Calculated properties

At the r2SCAN+rVV10 level, O₃RbW (#227) shows a largest atomic moment of 0.47 μB, a magnetisation of 0.16 T, a size of the spin polarisation at Fermi level of 100 % and a lead of parallel spins over the best other order of 23 meV per magnetic atom.

At the r2SCAN meta-GGA level, the (111) surface of TiWBC (Cmcm) shows a surface energy of 2.38 J/m2.